DFT results

## Mo$_2$Hf$_2$C$_3$ (R-3m)
DFT-r2SCAN results
density: 11.19 g/cm³
energy above competing phases: 42 meV/atom
cohesive energy: 7.32 eV/atom
states at Fermi level: 0.37 per eV per atom

## Be$_2$ZnSe$_3$ (Cc)
DFT-r2SCAN results
density: 4.69 g/cm³
energy above competing phases: 13 meV/atom
cohesive energy: 3.67 eV/atom

## Ca2Au4Ga3 (C2/m)
DFT-r2SCAN results
density: 10.08 g/cm³
energy above competing phases: 78 meV/atom
cohesive energy: 3.48 eV/atom
states at Fermi level: 0.42 per eV per atom

## Li3MoO4 (P-1)
DFT-r2SCAN results
density: 4.18 g/cm³
energy above competing phases: 20 meV/atom
cohesive energy: 4.96 eV/atom

## double perovskite WNiSr$_2$O$_6$ (I4/m)
r2SCAN+U results
density: 6.94 g/cm³
energy above competing phases: -33 meV/atom
experiment: WNiSr2O6 (tetragonal double perovskite, I4/m): density = 6.97 g/cm³ (powder, nanostructure, 292 K, X-ray density, nanocrystalline, 49 nm crystallites, XRD Rietveld refinement)

## beta-PtO$_2$
DFT-r2SCAN results
density: 11.73 g/cm³
energy above competing phases: -171 meV/atom
cohesive energy: 4.41 eV/atom
experiment: PtO2 (phase not stated): density = 10200 kg/m³ (298 K)

## 2H-SnS$_2$ (P-3m1)
r2SCAN+rVV10 results
density: 4.39 g/cm³
energy above competing phases: -86 meV/atom
cohesive energy: 3.73 eV/atom
experiment: density = 4.5 g/cm³ (288 to 298 K), cohesive energy = 3.49 eV per atom (heats of formation)

## Cd$_5$OS$_4$ (I-4m2)
r2SCAN+rVV10 results
density: 5.14 g/cm³
energy above competing phases: 53 meV/atom
cohesive energy: 3.02 eV/atom